First-principles data

DFT-HSE06 run on (0 1 0)-oriented Sr2CaGa2Ge2 surface (No. 71), 4.6 Å thick layer (remark: doubtful: it includes the strain energy of another functional's geometry) finished: surface energy σ = 0.80 J/m2
DFT-PBEsol run on RhAg7 (No. 225), Vac_Rh (q = 0) defect, cell size N_atoms = 32 finished: DOS near E_F (about ±0.4 eV) = 0.430 states/eV per atom
MACE-MPA-0 (machine-learned potential) run on PdSeO3, Vac_Pd (q = 0) defect in a sheet, 40-atom host supercell, chemical potentials taken from the elemental phases (remark: doubtful: it relaxed to a cell whose proportions differ from the given one's by over 8%) finished: formation enthalpy = 1.58 eV
DFT-PBEsol run on Na2MgAlF7 (No. 74), Vac_F (q = 0) defect (next to 1 Al), cell size N_atoms = 44 finished: net spin magnetization integrated over the cell = 1 μ_B, largest single-site spin moment (m_max) = 0.044 μ_B
DFT-HSE06 run on Y2C2Se (P-1) finished: DOS near E_F (about ±0.4 eV) = 0.205 states/eV per atom
DFT-HSE06 run on (11-20)-oriented CoNiCu2 surface (No. 166), 4.9 Å thick layer (remark: doubtful: the cells may be in different spin or electronic states, so their differences needn't come from the stated change) finished: vacuum work function = 4.25 eV
DFT-HSE06 run on CdHg3Se4 (No. 31), Sb_Hg defect (site 2 of 2), x_Sb = 16.7% finished: calculated max. energy gap near E_F = 0.945 eV, calculated ε(lowest unoccupied) − ε(highest occupied) = 0.000 eV
MACE-MPA-0 (machine-learned potential) run on Sc6Zn2Cd3Si (No. 38) finished: bulk modulus K = 64 GPa
MACE-MPA-0 (machine-learned potential) run on Hf4ON4 (I4/m) finished: Hill-averaged shear modulus G_H = 109.4 GPa, isotropic Young's modulus in the Voigt–Reuss–Hill (VRH) scheme = 277.7 GPa, C11 = 302.9 GPa, C12 = 168.5 GPa, C13 = 114.2 GPa, C33 = 407.8 GPa
HSE06+D3 run on Cu2SnCl6 (No. 148) finished: mean atomic volume = 24.2 A^3/atom
DFT-HSE06 run on Ga6N5P (No. 146), P_Ga (q = 0) defect (site 4 of 4), cell size N_atoms = 24 finished: calculated max. energy gap near E_F = 1.316 eV, calculated ε(lowest unoccupied) − ε(highest occupied) = 1.316 eV
GAM run on (1 1 0)-oriented Cd2ZnSSe2 surface (No. 36), 18.6 Å thick layer finished: E_vac − E_CBM = 4.51 eV
DFT-PBEsol run on SrB2F8 (No. 12), Si_B defect, substitution level 1/8 finished: calculated max. energy gap near E_F = 4.427 eV, calculated ε(lowest unoccupied) − ε(highest occupied) = 1.562 eV
DFT-PBEsol run on TiRuPtAl (No. 99) (remark: without LO-TO splitting) finished: highest optical phonon frequency at Γ = 390 1/cm
DFT-HSE06 run on YbNi4As2 (No. 136) finished: DOS near E_F (about ±0.4 eV) = 0.535 states/eV per atom
MS-PBEl run on NbMoSe3Te (No. 31) (remark: doubtful: it includes the strain energy of another functional's geometry) finished: ΔE_f = -0.60 eV per atom
DFT-r2SCAN run on Sc2Pt4AlSi3 (No. 115) finished: DOS near E_F (about ±0.4 eV) = 0.486 states/eV per atom
DFT-HSE06 run on chalcopyrite AgAlS2 (No. 122), Vac_Ag (q = 0) defect, 40-atom host supercell, chemical potentials taken from the elemental phases (remark: doubtful: it includes the strain energy of another functional's geometry) finished: formation enthalpy = 1.96 eV
DFT (LDA) run on Ge2Sb4SeTe7 (No. 6), Br_Te defect (site 2 of 7), substitution level 1/14 (remark: doubtful: it includes the strain energy of another functional's geometry) finished: substitutional energy = -0.36 eV
DFT-r2SCAN run on CaRhAl11 (No. 2), C_i (q = 0) defect, cell size N_atoms = 26 finished: maximum change in position of a host atom = 0.088 Å
DFT-PBEsol run on Cd3Hg2Se5 (Cm), Te substituting for Se (site 3 of 5), 1 in 15 finished: calculated ε(lowest unoccupied) − ε(highest occupied) = 0.000 eV
r2SCAN+rVV10 run on SnAl2O4 (No. 40), Sn_Al (q = 0) defect, 42-atom host supercell, chemical potentials taken from the elemental phases finished: formation enthalpy = 5.78 eV
DFT-PBEsol run on In3Ga2As2Sb3 (No. 44), Vac_Ga (q = 0) defect (site 1 of 2), 30-atom host supercell, chemical potentials taken from the elemental phases finished: formation enthalpy = 2.34 eV
HISS run on AuSn3Sb2 (No. 139), Vac_Au (q = 0) defect, cell size N_atoms = 30 finished: DOS near E_F (about ±0.4 eV) = 0.409 states/eV per atom
DFT-HSE06 run on V3Mo3Si2 (No. 155) finished: mean atomic volume = 13.4 A^3/atom
DFT-r2SCAN run on Zr2Si (No. 140), Sn_Si defect, substitution level 1/8 finished: DOS near E_F (about ±0.4 eV) = 0.533 states/eV per atom
DFT-r2SCAN run on La2YCo9 (C2/m), Fe substituting for Co (12-fold site), 1 in 27 finished: DOS near E_F (about ±0.4 eV) = 0.851 states/eV per atom, electron spin polarization in an energy window around E_F = -47.43 %, net spin magnetization integrated over the cell = 36.87 μ_B, largest single-site spin moment (m_max) = 2.655 μ_B
DFT-PBEsol run on (0 1 0)-oriented CdZn3Te4 surface (No. 8), 8.7 Å thick layer finished: E_vac − E_CBM = 3.50 eV
DFT-r2SCAN run on (1 0 0)-oriented Ca4GeS5 surface (No. 79), 17.7 Å thick layer finished: mean distance to the closest neighbouring atom = 2.660 Å, slab thickness d between the centres of the outermost atoms = 17.13 Å, minimum atomic pair distance r_min = 2.337 Å
DFT-HSE06 run on HfSeHBr, sheet (remark: doubtful) finished: E_vac − E_CBM = 3.73 eV
MACE-MPA-0 (machine-learned potential) run on Cu3Ni3Sn2 (Pm) finished: Hill-averaged shear modulus G_H = 45.45 GPa, isotropic Young's modulus in the Voigt–Reuss–Hill (VRH) scheme = 122.7 GPa, highest phonon frequency at q = 0 for the cell used in the calculation = 213.2 1/cm, excess enthalpy over a mechanical mixture of Pmmn Cu3Sn and Pmmn Ni3Sn = -7.879 meV/atom, Poisson's ratio ν_H in the Hill approximation = 0.349, isotropic aggregate V_P = 4.604 km s⁻¹
OFR2 run on MgAu5Bi (No. 123), Li_Au defect (12-fold site), substitution level 1/20 finished: DOS near E_F (about ±0.4 eV) = 0.357 states/eV per atom